Simulation summary

Compound & System & Method & Remark & Stable charge across the gap of orthorhombic Hf0.5Zr0.5O2 [e] \\
\hline
Hf substituting for Si near the interface of orthorhombic-phase Hf0.5Zr0.5O2(100) on amorphous SiO2 & a-SiO2 side, 6.0 Å from interface 2, site with 4 O nearest neighbors & HSE06 hybrid DFT & one site in one model; shallow levels aren't counted & 0.00 \\